First-principles data

Formula & Space group & Method & Mean interband ε2 from 800 to 2500 nm \\
\hline
VCrMn2 & P4/mmm & r2SCAN meta-GGA & 13 \\
Sc3YP4 & Cmmm & r2SCAN meta-GGA & 7.5 \\
Ga12PtCa2 & P4/mmm & r2SCAN meta-GGA & 35 \\
Pt6MgY & P4/mmm & r2SCAN meta-GGA & 38 \\
CuHf2As3 & P-4m2 & r2SCAN meta-GGA & 24 \\
Co3La2Si & R-3m & r2SCAN meta-GGA & 37 \\
Ir2NbHfLa & I-4m2 & r2SCAN meta-GGA & 26 \\
InZnMg6 & P4/mmm & r2SCAN meta-GGA & 52 \\